## Na₅AuO₄ (space group No. 12)
r2SCAN results
mean phonon frequency (Na): 217 cm-1
mean phonon frequency (Au): 138 cm-1
mean phonon frequency (O): 389 cm-1

## Li2PdP2O7 (space group Imma)
r2SCAN results
mean phonon frequency (Li): 379 cm-1
mean phonon frequency (Pd): 190 cm-1
mean phonon frequency (P): 629 cm-1
mean phonon frequency (O): 535 cm-1

## RbY3F10 (space group Fm-3m)
r2SCAN results
mean phonon frequency (Rb): 88 cm-1
mean phonon frequency (Y): 205 cm-1
mean phonon frequency (F): 281 cm-1

## Na₂UBr₆ (space group No. 164)
r2SCAN+U results
mean phonon frequency (Na): 135 cm-1
mean phonon frequency (U): 100 cm-1
mean phonon frequency (Br): 89 cm-1

## Mg2VF6 (space group P42/mnm)
r2SCAN+U results
mean phonon frequency (Mg): 345 cm-1
mean phonon frequency (V): 269 cm-1
mean phonon frequency (F): 310 cm-1

## LiAsF₆·3H₂O (space group No. 186)
r2SCAN+rVV10 results
mean phonon frequency (Li): 372 cm-1
mean phonon frequency (H): 1664 cm-1
mean phonon frequency (As): 345 cm-1
mean phonon frequency (O): 393 cm-1
mean phonon frequency (F): 345 cm-1

## Ba3Sn2MoO9 (space group C2/m)
r2SCAN+U results
mean phonon frequency (Ba): 110 cm-1
mean phonon frequency (Sn): 220 cm-1
mean phonon frequency (Mo): 245 cm-1
mean phonon frequency (O): 377 cm-1

## B2 ScAg (space group Pm-3m)
r2SCAN results
mean phonon frequency (Sc): 172 cm-1
mean phonon frequency (Ag): 77 cm-1